Sc3GaO6 in Cmc21, no. 36 by DFT-HSE06 -> calculated largest gap near EF 5.842 eV, calculated ε(lowest unoccupied) − ε(highest occupied) 5.842 eV
La6IrP2Se3 in P-1, no. 2, neutral H in an interstitial position (H_i), 36-atom cell by DFT-r2SCAN -> maximum host-atom displacement 0.054 Å
NaFeGe2O6 in C2/c, neutral Fe vacancy, 40-atom cell by DFT-r2SCAN (remark: not the ground state) -> total spin moment per cell 12 μB, maximum spin magnetic moment on a single atom 3.887 μB
Y2GeAs in Cmcm, (001) surface, 7.9 Å film by mBEEF -> density of states within about 0.2 eV of the Fermi energy 0.428 states/eV per atom